Calculated properties

Calculations on the reaction NI2(g) + e⁻ → NI⁺(g) + I⁻(g) + e⁻ with ωB97M-V//ωB97X-D3(BJ) (remark: not checked against measurements; spin-contaminated) yield a thermochemical threshold Eth(0 K) of 8.08 eV.

With r2SCAN-D4//ωB97X-D3(BJ), we obtain for the gas-phase dissociative ionization e⁻ + CoFCl2 → CoCl2⁺ + F + 2 e⁻ (remark: not checked against measurements) a thermochemical threshold Eth(0 K) of 13.44 eV.

With r2SCAN-D4//ωB97X-D3(BJ), we obtain for the gas-phase ion-pair formation e⁻ + Sn(hmds)2 → Sn(hmds)⁺ + hmds⁻ + e⁻ (hmds: bis(trimethylsilyl)amido) (remark: not checked against measurements) a thermochemical threshold Eth(0 K) of 6.42 eV.

Calculations on the gas-phase reaction e + BiS → Bi⁺ + S + 2e with ωB97M-V//ωB97X-D3(BJ) (remark: not checked against measurements; an atom's spin-orbit lowering may be too small) yield a thermochemical threshold Eth(0 K) of 10.51 eV.

Calculations on dissociative electron capture by gaseous TaH4 to give TaH3⁻ and atomic hydrogen with PBE0-D3(BJ)//ωB97X-D3(BJ) (remark: not checked against measurements) yield a thermochemical threshold Eth(0 K) of 1.98 eV.

With ωB97M-V//ωB97X-D3(BJ), we obtain for the gas-phase dissociative electron attachment e⁻ + BMe2(iPr) → BMe2 + iPr⁻ (remark: not checked against measurements) a thermochemical threshold Eth(0 K) of 4.42 eV.

With B2GP-PLYP-D3(BJ)//ωB97X-D3(BJ), we obtain for the gas-phase dissociative ionization e⁻ + SiHMe(OEt) → SiH(OEt) + CH3⁺ + 2 e⁻ (remark: not checked against measurements) a thermochemical threshold Eth(0 K) of 12.01 eV.

With ωB97M-V//ωB97X-D3(BJ), we obtain for the gas-phase dissociative electron attachment e⁻ + TeEtF → TeF⁻ + C2H5 (remark: not checked against measurements) a thermochemical threshold Eth(0 K) of 0.10 eV.

Calculations on the gas-phase electron-impact dissociative ionization CoCl2(NH2) + e⁻ → Cl⁺ + CoCl(NH2) + 2e⁻ with PBE0-D3(BJ)//ωB97X-D3(BJ) (remark: not checked against measurements) yield a thermochemical threshold Eth(0 K) of 15.33 eV.

Calculations on the gas-phase electron-impact dissociative ionization SiH2FI + e⁻ → F⁺ + SiH2I + 2e⁻ with ωB97M-V//ωB97X-D3(BJ) (remark: not checked against measurements) yield a thermochemical threshold Eth(0 K) of 23.86 eV.

With CCSD(T)//ωB97X-D3(BJ), we obtain for the gas-phase dissociative ionization e⁻ + AuMe(PH3) → AuMe + PH3⁺ + 2 e⁻ (remark: not checked against measurements) a thermochemical threshold Eth(0 K) of 11.22 eV.

With ωB97M-V//ωB97X-D3(BJ), we obtain for the gas-phase dissociative ionization e⁻ + GeH2(tBu) → GeH(tBu) + H⁺ + 2 e⁻ (remark: not checked against measurements) a thermochemical threshold Eth(0 K) of 15.81 eV.